At the WC level, Sc2NaAgTe4 [Ima2, No. 46] shows a calculated energy band gap of 0.60 eV.

At the r2SCAN meta-GGA level, TiFeNi2 [I4/mmm] (remark: doubtful) shows a net magnetic moment μ of 0.63 μB per atom.